compound	case	theory	Si-C WBO (bond to leaving group)	charge of the central Si in Knizia's intrinsic atomic orbital scheme [e]	charge of the departing C atom in the intrinsic atomic orbital basis [e]	Wiberg index for the partially formed Si-O bond
first transition state in the aqueous oxidation of the Si-C bond of Si(OH)2F-CH3 (a cluster model of a low-k organosilicate) by HO2⁻	3 further explicit waters, etchant at 1 mol/L, multistep oxidation; at this point: Si-O forms	ωB97M-V/SMD//B3LYP-D4	0.78	1.85	-0.94	0.21